missing oxygen atom with 2 added hydrogen atoms near the GaN(0001)/HfO2 interface, 0.8 Å into the amorphous HfO2 from interface 1, the Ga face, (0001), of GaN against HfO2; r2SCAN meta-GGA (remark: one site in one model; includes a wider rearrangement of the stack; a lower structure may be missing; not checked against measurements); binding energy (positive if bound) relative to 2 separate atoms of interstitial H 4.6 Å into the amorphous HfO2 (Fermi level at mid-gap of GaN): -0.23 eV